Calculated properties

crystal	symmetry	case	theory	remark	result
pristine GaAs(110) surface with +3.0% strain applied in the surface plane	-	reaction Ga(CH3)3(g) → Ga(CH3)2* + CH3* (dissociative adsorption; Ga(CH3)2 goes to the As atom and CH3 to the Ga atom) at two bonded surface atoms (bare Ga and bare As), 1.44 nm² cell	r2SCAN+rVV10	-	length of the newly formed Ga-As bond in the product 2.42 Å; length of the newly formed C-Ga bond in the product 1.97 Å
Si-O bond scission in SiF₃-OTi(OH)₃ (Ti silicate cluster model) by aqueous F⁻	-	3 further explicit waters, etchant at 1 mol/L, associative path	B3LYP-D4/C-PCM	this method missed its lab check; the metal has fewer neighbors than in many solids, so may react far more easily than its film; the metal may hold too few waters; forms with a further bridge, which can be much lower, were left out	G(top) − G(bottom) at 25 °C for the two points that set the ωB97M-V barrier 66.0 kJ mol⁻¹
Si(100)-(2×1):H surface (one H per dimer atom) after substitution of Br for H at 3.4 sites/nm²	-	recoil ejection of SiBr from the surface, kick along the outward normal to the group SiBr as a whole, which has 3 Si-Si bonds to the surface and whose Si lies 2.07 Å below the highest atom, 1.18 nm² cell at 0 K	RPBE on r2SCAN geometries	the same calculation in r2SCAN missed its lab check on differences between elements' cohesive energies	energy cost of removing a neutral SiBr group with both fragment and surface held rigid 5.64 eV
gaseous OsO3F	-	name: fluorotrioxoosmium	G0W0@ωB97X-D3(BJ)//ωB97X-D3(BJ)	not checked against measurements	ionization energy of occupied level 1, counted from the highest, degenerate levels grouped 10.0 eV; ionization energy of occupied level 2, counted from the highest, degenerate levels grouped 12.5 eV; ionization energy of occupied level 3, counted from the highest, degenerate levels grouped 12.9 eV; ionization energy of occupied level 4, counted from the highest, degenerate levels grouped 13.4 eV; ionization energy of occupied level 5, counted from the highest, degenerate levels grouped 13.7 eV; ionization energy of occupied level 6, counted from the highest, degenerate levels grouped 14.2 eV
ordered In₀.₅Al₀.₅P	No. 115	Feᵢ center	HSE06	a lower state may be missing; this method missed its lab check on levels	zero-phonon transition energy for electron capture by the q = +2 defect 1.50 eV; E_rel (e⁻ capture at q = +2) 0.16 eV; average vibrational quantum for electron capture by a centre of charge +2 34 meV; Huang–Rhys factor S (lower bound, electron capture, q = +2) 4.7; classical energy barrier to non-radiative electron capture by the defect in charge state +2 2.83 eV; PL peak position for radiative electron capture by the +2 charge state 1.34 eV
a free-standing (100) film of 7 cation layers cut from antipolar orthorhombic (Pbca) HfO2	-	indexed on a 10.0 × 5.2 × 5.0 Å cell, bare	r2SCAN+rVV10	not checked against measurements	mean M–(μ_4-O) bond distance on the face with the lower vacuum energy level 2.21 Å; avg. O Bader charge (bound to 4 cations, lower-E_vac face) -1.36 e
Sb-substituted 2H-WSe₂ (P63/mmc, 2.08% of Se replaced, N_Sb = 6.7×10²⁰ cm⁻³)	-	bulk layered crystal, periodic array of neutral dopants, at the undoped r2SCAN+rVV10 lattice, no spin-orbit coupling	r2SCAN on r2SCAN+rVV10 geometries	not checked against measurements	band velocity at the Fermi surface normalized to the undoped band's (corrected for the dopant array's band folding) 0.90; spectral weight of the unfolded band at the Fermi surface 75 %; Sb contribution to the band at the Fermi level 7.1 %; contribution of the replaced host atom to the band at the Fermi surface before doping 0.5 %
clean W(110)	-	C atom (bonded to 3 H and S) of intact adsorbed MeSO3H, coverage 0.88 per nm²	PBEsol ΔSCF on r2SCAN+rVV10 geometries	not checked against measurements; at best metastable, as a reacted form is lower	core-level C 1s binding-energy shift (relative to C bonded to 3 H and S in gaseous MeSO3H, after adding the adsorbate-free surface's work function) -1.42 eV
Cu diffusion along the coincidence interface of Ru(0001) with two sheets of graphene	-	matched at 13:16 surface cells, rotated by 13.9°, graphene strained by -1% and -1%	rev-vdW-DF2	the same calculation in r2SCAN missed its lab check; an idealized interface	E(substitutional Cu) − E(most stable Cu state there) 0.00 eV; excess energy of the Cu_Ru–V_Ru defect complex over the most favorable Cu state there 1.01 eV
SiO₂ on InGaZnO₄ (both amorphous, model 2)	-	added N atom (bonded to 2 Si at 1.67 to 1.69 Å and 1 In at 2.13 Å; 1.7 Å into the amorphous SiO2 from the interface) at an O vacancy with added N (charge -1; 1.7 Å into the amorphous SiO2 from the interface) in a stack	HSE06 ΔSCF	atoms' shifts narrowly missed their lab check; one small model of the interface	N 1s core level to amorphous InGaZnO₄ VBM energy separation (calibrated to one measured peak) 393.79 eV
α-cristobalite SiO₂(101) surface with 4.9 single silanol groups/nm²	-	reaction Al-O-H* + SiCl4 → Al-O-SiCl3* + HCl (next cycle's ligand exchange; following O-H* + AlMe3 → O-AlMe2* + CH4 and then O-AlMe2* + H2O → O-AlMe(OH)* + CH4 and then O-AlMe(OH)* + H2O → O-Al(OH)2* + CH4; the grafted Al is bonded to one O and one OH of the surface), 1.63 nm² cell	transition-state theory on rev-vdW-DF2//r2SCAN+rVV10	r2SCAN+rVV10 missed its lab check on barriers; a barrierless path may exist; the starting surface has a lower form	log10 of the rate constant (s⁻¹) for reaction from the adsorbed state at 300 °C 9.0; log10 of the rate constant (s⁻¹) for reaction from the adsorbed state at 400 °C 9.3
SnS₂(1L)/Al₂Se₃(1L) stack (polar Al₂Se₃, α-In₂Se₃ prototype)	-	1×1 on 1×1 cells, the polar layer strained to fit, the polar layer's dipole towards SnS2, which lies on its fourfold side	r2SCAN+rVV10	not checked against measurements; rough, as the gap is nearly or fully closed	interlayer binding energy 16.09 meV/Å²; interlayer separation measured between the facing planes of atoms 3.220 Å; electric potential of the vacuum above relative to the vacuum below 1.419 V; number of electrons transferred per unit area from the polar layer to SnS₂ 14.33 ×10¹² cm⁻²